Calculated properties

Within DFT (r2SCAN), rhombohedral U3AsP3 in R3c, #161 is found to have a largest local moment of 1.93 μ_B, a saturation magnetic polarisation Js of 0.47 T, an absolute DOS spin polarization at EF of 100 % and an E(lowest non-FM order) − E(FM) of 72 meV per magnetic atom. Within r2SCAN+U, orthorhombic Ba6FeO7 in Immm, #71 is found to have a largest local moment of 3.39 μ_B, a saturation magnetic polarisation Js of 0.00 T and an E(lowest non-FM order) − E(FM) of -75 meV per magnetic atom. Mo2TcO8 in C2/m was studied in r2SCAN+rVV10, where its largest local moment equals 1.49 μ_B, its saturation magnetic polarisation Js equals 0.00 T and its E(lowest non-FM order) − E(FM) equals -94.2 meV per magnetic atom. CuF6 in R-3 was studied in DFT (r2SCAN), where its largest local moment equals 0.16 μ_B, its saturation magnetic polarisation Js equals 0.14 T, its absolute DOS spin polarization at EF equals 100 % and its E(lowest non-FM order) − E(FM) equals 22 meV per magnetic atom.